Computed values

1. rhombohedral ScHfN$_2$ (space group R$\bar{3}$m): PBEsol phonon-limited resistivity along the most conductive direction at 300 K, including spin-orbit coupling 10.03 micro-ohm cm, maximum-to-minimum directional resistivity ratio including the spin-orbit interaction 1.02, phonon-limited resistivity at 77 K from the Ziman formula, including spin-orbit coupling 0.66 micro-ohm cm, temperature coefficient of the phonon-limited resistivity at 300 K with spin-orbit coupling 0.482 % per K, Drude relaxation time at 300 K with spin-orbit coupling 10.6 fs, ħω_p (PBEsol+SOC) 6.75 eV
2. cubic ScZrOs$_2$ (space group Fm$\bar{3}$m): PBEsol phonon-limited resistivity along the most conductive direction at 300 K, including spin-orbit coupling 8.50 micro-ohm cm, maximum-to-minimum directional resistivity ratio including the spin-orbit interaction 1.00, phonon-limited resistivity at 77 K from the Ziman formula, including spin-orbit coupling 1.26 micro-ohm cm, temperature coefficient of the phonon-limited resistivity at 300 K with spin-orbit coupling 0.367 % per K, Drude relaxation time at 300 K with spin-orbit coupling 17.6 fs, ħω_p (PBEsol+SOC) 5.71 eV
3. YAgBi2 (space group P4/nmm): PBEsol phonon-limited resistivity along the most conductive direction at 300 K, including spin-orbit coupling 29.73 micro-ohm cm, maximum-to-minimum directional resistivity ratio including the spin-orbit interaction 2.10, phonon-limited resistivity at 77 K from the Ziman formula, including spin-orbit coupling 7.66 micro-ohm cm, temperature coefficient of the phonon-limited resistivity at 300 K with spin-orbit coupling 0.343 % per K, Drude relaxation time at 300 K with spin-orbit coupling 11.9 fs, ħω_p (PBEsol+SOC) 3.38 eV
4. CaPt4Si2 (space group P42/mnm): PBEsol phonon-limited resistivity along the most conductive direction at 300 K, including spin-orbit coupling 21.08 micro-ohm cm, maximum-to-minimum directional resistivity ratio including the spin-orbit interaction 3.76, phonon-limited resistivity at 77 K from the Ziman formula, including spin-orbit coupling 7.47 micro-ohm cm, temperature coefficient of the phonon-limited resistivity at 300 K with spin-orbit coupling 0.361 % per K, Drude relaxation time at 300 K with spin-orbit coupling 10.5 fs, ħω_p (PBEsol+SOC) 3.37 eV
5. trigonal Sc$_2$HfN$_3$ (space group P$\bar{3}$m1): PBEsol phonon-limited resistivity along the most conductive direction at 300 K, including spin-orbit coupling 11.47 micro-ohm cm, maximum-to-minimum directional resistivity ratio including the spin-orbit interaction 1.36, phonon-limited resistivity at 77 K from the Ziman formula, including spin-orbit coupling 0.71 micro-ohm cm, temperature coefficient of the phonon-limited resistivity at 300 K with spin-orbit coupling 0.496 % per K, Drude relaxation time at 300 K with spin-orbit coupling 13.4 fs, ħω_p (PBEsol+SOC) 5.40 eV